Computed values

Within PBEsol+DMFT, a (110) slab of magnesium nickel antimonide (MgNi2Sb) (space group Fm-3m) (6.5 Å film) is found to have a maximum long-time d-shell magnetic moment in the paramagnetic phase of 0.106 Bohr magnetons, a maximum instantaneous local moment of a d shell of 0.920 Bohr magnetons and a quasiparticle mass enhancement of 1.332.
Within DFT (PBEsol), the (110) surface of Mn3Co (space group P4/mmm) (5.9 Å film) (remark: doubtful) is found to have an average nearest-neighbor distance of 2.399 Å, a slab thickness between the outermost nuclei of 4.173 Å and a minimum nearest-neighbour distance of 2.355 Å.
A neutral cobalt monovacancy in intermetallic NbCo2Al3 (space group P4/mmm) (24-atom cell) was studied in HISS, where its mean density of states in a window of roughly ±0.4 eV centred on EF equals 0.299 states/eV per atom.
The (100) surface of Rb3AuSn4 (space group Pmmn) (14.1 Å film) was studied in HSE06 hybrid DFT, where its calculated smallest direct gap equals 0.891 eV.
A neutral tantalum monovacancy in hafnium tantalum niobium carbide (Hf2Ta2NbC5) (space group I4/mmm) (50-atom cell) was studied in HSE06 hybrid DFT, where its mean density of states in a window of roughly ±0.4 eV centred on EF equals 0.192 states/eV per atom.
A neutral Ga-on-In antisite (site 3 of 4) in In4GaAl2N7 (space group Cm) (28-atom cell) was studied in r2SCAN meta-GGA, where its calculated width of the largest electronic gap close to EF equals 1.016 eV and its calculated energy gap between occupied and unoccupied states equals 1.016 eV.
Within PET-OMat-S+D3(BJ) (machine-learned potential), a neutral S vacancy (site 1 of 4) in Hf4TiS4Se6 (space group P3m1) (45-atom cell, from the pure elements) is found to have a formation enthalpy of 3.93 eV.
Within HSE06 hybrid DFT, niobium at the silicon position in α-cristobalite SiO2 (space group P41212) (12.5% Nb) is found to have a cell parameter a of 5.167 Å, a cell length c of 7.513 Å, an average of the 4 shortest interatomic distances from the doping site of 1.899 Å and a relative variation of the volume per atom of 10.31 %.
Within DFT (PBEsol), InBP2 (space group R3m) is found to have a mean density of states in a window of roughly ±0.4 eV centred on EF of 0.136 states/eV per atom.
Within DFT (PBEsol), a (100) slab of strontium cerium oxide (Sr2CeO4) (space group Pbam) (12.1 Å film) is found to have a surface formation energy of 1.12 J/m².
Within DFT (PBEsol), Co6Ni7Cu (space group P3m1) is found to have a mean density of states in a window of roughly ±0.4 eV centred on EF of 1.133 states/eV per atom, a spin polarization near EF of -61.98 % and a highest spin moment of any atom of 1.712 Bohr magnetons.
Within r2SCAN meta-GGA, a neutral Ta-on-W antisite (14-fold site) in Ta2W3Mo2 (space group C2/m) (28-atom cell) is found to have a mean density of states in a window of roughly ±0.4 eV centred on EF of 0.535 states/eV per atom.
Within HSE06 hybrid DFT, TiMoNi2Al4 (space group Pmm2) is found to have a mean density of states in a window of roughly ±0.4 eV centred on EF of 0.416 states/eV per atom.
the intermetallic Pd4CuIn (110) surface (space group C2/m) (10.4 Å film) was studied in LDA (VWN), where its mean density of states in a window of roughly ±0.2 eV centred on EF equals 0.548 states/eV per atom.
Within HSE06 hybrid DFT, cobalt at the ruthenium position in intermetallic YRuIn3 (space group Pm-3m) (1 in 6) is found to have a mean density of states in a window of roughly ±0.4 eV centred on EF of 0.345 states/eV per atom.
A 2D sheet of C3NH5Br (space group P-1) (2 layers) was studied in r2SCAN+rVV10, where its mh* (harmonic average over directions) equals 6.208 mₑ.
the intermetallic MnFeCoNi (11-20) surface (space group P3m1) (3.7 Å film) was studied in HSE06 hybrid DFT, where its calculated E_gap equals 0.00 eV.
Within DFT (PBEsol), Sc3HfZr2Ru3Ir3 (space group Imm2) is found to have a bulk elastic modulus of 194 GPa.
Within r2SCAN+rVV10, the intermetallic FePt3Ni4 (010) surface (space group Immm) (3.7 Å film) is found to have a net spin moment of 1.05 μ_B/atom.
Scandium at the zirconium position in intermetallic ZrAl3 (space group C2/m) (1 in 8) was studied in rev-vdW-DF2 (remark: doubtful: it includes the strain energy of another functional's geometry), where its substitution energy E_sub equals 0.14 eV.
intermetallic Sc4IrAl3 (space group Pmmm) was studied in DFT (PBEsol), where its mean density of states in a window of roughly ±0.4 eV centred on EF equals 0.432 states/eV per atom.
Within r2SCAN meta-GGA, the (11-20) surface of La2FeCoO6 (space group R-3) (10.9 Å film) is found to have an E_vac − E_VBM of 5.13 eV.
Within BEEF-vdW, the (11-20) surface of CoAuIn3 (space group P3m1) (6.7 Å film) (remark: doubtful: it includes the strain energy of another functional's geometry) is found to have a surface formation energy of 0.67 J/m².
Within DFT (PBEsol), potassium at the barium position (next to 4 Al and 8 Ga) in ordered BaGa1.5Al0.5 (space group Fmmm) (1 in 8) is found to have a substitution energy E_sub of 1.34 eV.